InP in F-43m, Ge on In's site at the P core of the 30° Shockley partial, Burgers vector 1/6⟨112⟩, line along ⟨110⟩, glide plane (111), core structure: glide set, with its core atoms paired along the line, one defect per 16.7 Å of line | HSE06 on r2SCAN geometries (remark: not checked against measurements; includes the potential of a charged line, which depends on the cell) | charge transition level ε(+1/-1) at the dislocation core, relative to the bulk VBM: 1.09 eV